[PBEsol] MgAuZn2 (space group I-4m2, No. 119): theoretical band gap = 0.0 eV
[r2SCAN] Zr4InN2S (space group P-6m2, No. 187): density = 6.900 g/cm³, mean distance to the nearest neighbour = 2.428 Å, lattice constant a = 3.346 Å, lattice constant c = 13.39 Å, mean distance from the N site to its 6 nearest neighbours = 2.282 Å